Simulation summary

O vacancy with added H and F near the interface of Al2O3 on GaN(0001), 0.8 Å deep in a-Al₂O₃ on Ga-face GaN (0001), interface 1
functional: DFT-HSE06
remark: one site in one model; a lower structure may be missing; not checked against measurements
E_bind (free H and F atom reference, >0 = bound), q = +2 in both initial and final states: 8.22 eV
binding energy (positive if bound) relative to a free H atom and a free F atom (Fermi level at the VBM of GaN): 8.22 eV
binding energy (positive if bound) relative to a free H atom and a free F atom (Fermi level at mid-gap of GaN): 8.22 eV

O vacancy with added H and F near the a-Al₂O₃/a-SiO₂ interface, a-Al₂O₃ side of interface 1, d = 0.6 Å
functional: DFT-HSE06
remark: one site in one model; includes a wider rearrangement of the stack; not checked against measurements
Eb(H + F), free-atom reference, positive if bound, EF = E_VBM + Eg/2 of amorphous Al₂O₃: 8.42 eV